Simulation summary

Ga2Al2S2Te3Se (space group P1) was studied in MS1, where its harmonic mean of the directional hole effective masses equals 0.550 m_0.
A (110) film of LaAgCu (about 8 Å thick (on the ordered crystal's own axes), with Lu for the outermost La) was studied in DFT-r2SCAN, where its calculated energy gap equals 0.0 eV.
Within DFT-r2SCAN, the (0 0 1) facet of MgY2F8 (space group C2/m) (8.6 Å slab) is found to have a surface energy of 0.8 J m-2.
Within DFT-PBEsol, the (10-10) facet of Fe2Co3Ge (space group P-3m1) (3.4 Å slab) is found to have a magnetic moment per atom of 1.7 Bohr magnetons per atom.
Within DFT-HSE06, ordered ScTe0.5Se0.5 (space group P6_3/mmc) is found to have a near-Fermi-level density of states (DOS, window half-width ≈ 0.4 eV) of 0.340 states/eV per atom.
Within DFT-r2SCAN, a neutral native Sc interstitial (Sc_i) in ScHfZr6 (space group Amm2) (calculated in a cell of 32 atoms) is found to have a largest displacement of a host atom of 0.550 Å.
Within PET-OMat-S (machine-learned potential), CoAgCu4 (space group P4mm) is found to have an elastic constant C44 of 67.41 GPa, a Voigt-Reuss-Hill Poisson ratio ν_VRH of 0.349, an isotropic aggregate VP of 4.626 km s⁻¹, a transverse wave speed cT in a polycrystalline solid of 2.225 km s⁻¹ and a Debye temperature ΘD from the average sound velocity of 319.2 K.
Within HSE12s, the (11-20) facet of ScHfP2 (space group R-3m) (12.9 Å slab) is found to have a near-Fermi-level density of states (DOS, window half-width ≈ 0.2 eV) of 0.359 states/eV per atom.
Within DFT-PBEsol, the (0 1 0) facet of In2GaP2Sb (space group Cm) (4.2 Å slab) is found to have a valence band maximum below the vacuum level of 5.2 eV.
ScSb3Se4Te2 (space group Pm) was studied in r²SCAN+D3(BJ)-ATM+SOC, where its average electron effective mass equals 0.31 m_0.
MnRu4FeGa2 (space group P4/mmm) was studied in DFT-r2SCAN (remark: doubtful: the average over energy may be far from the value at the Fermi level itself, and can even change the other way), where its spin polarization near the Fermi level equals 61.70 %.
Within DFT-HSE06, Cs2RbScAt6 (space group Fm-3m) is found to have a calculated widest DOS gap near the Fermi level EF of 3.204 eV and a calculated energy gap between occupied and unoccupied states of 3.204 eV.
B substituting for Te in Zr5Te4 (space group I4/m) (1 in 12) was studied in DFT-r2SCAN, where its near-Fermi-level density of states (DOS, window half-width ≈ 0.4 eV) equals 0.679 states/eV per atom.
Within HSE12s, a neutral Ti-on-Zr antisite (site 1 of 2) in Zr3Ti3Au2 (space group Pmm2) (32-atom cell) is found to have a near-Fermi-level density of states (DOS, window half-width ≈ 0.4 eV) of 0.709 states/eV per atom.
Within DFT-PBEsol, a neutral Al monovacancy (V_Al) in TiCoAl (space group Cmcm) (pure-element reservoirs, 36-atom supercell) is found to have an E_f of 3.1 eV.
Within DFT-HSE06, a W-for-Sc substitution (W_Sc) in Sc3RuAl3Sn2 (space group P-62m) (site fraction 1/9) is found to have a near-Fermi-level density of states (DOS, window half-width ≈ 0.4 eV) of 0.203 states/eV per atom.